Simulation summary

Calculations on Ir on C's site in 3C-SiC (F-43m) (charge +1) with HSE (remark: from a small supercell, whose images affect the defect strongly) yield a distance from Ir to Si (the 4 nearest Si) of 2.19 Å and a stretching force constant between Ir and Si (the 4 nearest Si) of 20.5 eV/Å².
With HSE, we obtain for an Ir_Si center in diamond cubic silicon (charge state +1) (remark: from a small supercell, whose images affect the defect strongly) a distance from Ir to Si (the 4 nearest Si) of 2.33 Å and a stretching force constant between Ir and Si (the 4 nearest Si) of 9.9 eV/Å².